First-principles data

| crystal | system | method | remark | d(B–Ge) of the new bond in the product [angstrom] | d(H–Ge) of the new bond in the product [angstrom] |
|---|---|---|---|---|---|
| dimerized Ge(100)-(2×1) surface saturated with one H atom per dimer atom | reaction B2H6 → B2H5* + H* (with further changes of bonds), supercell area of 1.28 nm² | r2SCAN+rVV10 | other bonds change too | 2.07 | 1.53 |